First-principles data

- Sn2Ge3Si3 in P3m1: MACE-MPA-0 (machine-learned potential) polycrystalline shear modulus in the Voigt-Reuss-Hill approximation 28.92 GPa, Hill-averaged Young's modulus 75.40 GPa, single-crystal elastic constant C11 103.9 GPa, single-crystal elastic constant C12 46.91 GPa, single-crystal elastic constant C13 39.62 GPa, single-crystal elastic constant C33 115.8 GPa
- orthorhombic tridymite (SiO2) in C2221, -0.75% uniaxial deformation along [100]: GGA-PBE ΔE vs. the undeformed cell 0.264 meV atom⁻¹, uniaxial stress σ (positive in tension) -0.404 GPa
- Li8HfO6 in R-3, (11-20) plane strained biaxially by -1.2%: GGA-PBEsol mean atomic volume 9 Å³ per atom
- Na2FeO3 in Cmc21, (001) plane strained biaxially by +1%: LDA+U mean atomic volume 13 Å³ per atom
- RuIrO4 in Cmmm: r²SCAN unit-cell parameter a 6.350 Å, b 6.360 Å, c-axis length 3.148 Å, volumetric mass density 9.335 g/cc, average nearest-neighbour interatomic distance 1.953 Å, longest center-to-vertex distance in the Ir coordination polyhedron 2.001 Å
- BaSr3Si4N8 in Cm, +1.5% biaxial strain in the (001) plane: GGA-PBEsol longest center-to-vertex distance in the Sr coordination polyhedron 2.918 Å, lattice strain perpendicular to the (001) planes -0.785 %
- HfZrSe4, 2D form: HSEsol ionisation energy 6.0 eV
- ZrO2 in P42/nmc: HSE06@PBE calculated lowest direct bandgap 6.155 eV [measured: ZrO2 (tetragonal, P42/nmc): smallest direct gap 5.87 eV (film, nanostructure, 5 nm layers in Al2O3 nanolaminate, Al2O3 absorption subtracted, optical transmission and reflection)]
- GeNbO3 in Amm2: SevenNet-0 (machine-learned potential) mean atomic volume 14 Å³ per atom
- MgCNi3 in Pm-3m, -1.6% uniaxial deformation along [001]: LAK electronic density of states near the Fermi level (within about 0.2 eV) 0.867 states/eV per atom
- Zr3CN2 in C2/m: PET-OMat-S (machine-learned potential) polycrystalline shear modulus in the Voigt-Reuss-Hill approximation 150.4 GPa, Hill-averaged Young's modulus 371.7 GPa, ν_VRH 0.236, polycrystalline longitudinal elastic wave velocity v_l 7.894 km/s, polycrystalline transverse sound velocity 4.643 km/s, elastic Debye temperature θ_D 661.1 K
- PbSe, 2D form, isotropic in-plane strain of +4.8%: HSE06@PBE ionisation energy 5.2 eV